Q: What does r2SCAN meta-GGA give for the point defect V_Ta^{0} (next to 5 C and 1 Si) in Ta3NbC3Si (Immm) (32-atom cell)?
A: The average outward displacement of the defect's nearest neighbors is -0.440 Å and the greatest distance moved by any host atom is 2.308 Å.

Task: estimate the DFT (PBEsol) result for the point defect V_N^{0} (3-fold site) in SrSiN2 (P2_1/c) (32-atom cell).
Answer: average outward displacement of the defect's nearest neighbors -0.204 Å and greatest distance moved by any host atom 0.311 Å

Task: estimate the DFT (PBEsol) result for the point defect V_Sn^{0} (10-fold site) in Zr2IrAuSn2 (R3m) (24-atom cell).
Answer: average outward displacement of the defect's nearest neighbors -0.005 Å and greatest distance moved by any host atom 0.074 Å

Task: estimate the r2SCAN meta-GGA result for the point defect V_C^{0} (site 2 of 3) in HfZr3C3N (R3m) (32-atom cell).
Answer: average outward displacement of the defect's nearest neighbors 0.074 Å and greatest distance moved by any host atom 0.077 Å

Q: What does DFT (PBEsol) give for the point defect V_O^{0} (6-fold site) in Sr2ZrTiO6 (I4/m) (30-atom cell)?
A: The average outward displacement of the defect's nearest neighbors is 0.060 Å and the greatest distance moved by any host atom is 0.066 Å.

Q: What does DFT (PBEsol) give for the point defect V_Si^{0} (site 3 of 4) in SnSi4CGe4 (Cm) (30-atom cell)?
A: The average outward displacement of the defect's nearest neighbors is -0.531 Å and the greatest distance moved by any host atom is 1.826 Å.

Task: estimate the DFT (PBEsol) result for the point defect V_Ge^{0} in GeSiN2O (Cm) (30-atom cell).
Answer: average outward displacement of the defect's nearest neighbors -0.081 Å and greatest distance moved by any host atom 0.456 Å

Q: What does DFT (PBEsol) give for a neutral Zr-on-Zn antisite in ZnZrO3 (R3c) (40-atom cell)?
A: The average outward displacement of the defect's nearest neighbors is -0.011 Å and the greatest distance moved by any host atom is 0.101 Å.